Simulation summary

When a surface Si atom (bonded to 3 Si, and to Cl of the adsorbate; 1.3 Å below the adsorbate-free surface's top heavy atom) beside reacted AlMe2Cl (split into CH3AlCl (on Si) and CH3 (on Si)) on clean Si(111)(2×2), adatom–rest-atom model (coverage 0.65 per nm²) is calculated with PBEsol ΔSCF on r²SCAN+rVV10 geometries (remark: its lab check passed, but had no case like this; the real surface's full reconstruction is left out; other products may be lower), the Si 2p3/2 core-level binding energy (CLBE, from the surface's pre-adsorption vacuum level, aligned to one measured peak) is 105.18 eV and the Si 2p3/2 CLS relative to the substrate component is 0.95 eV.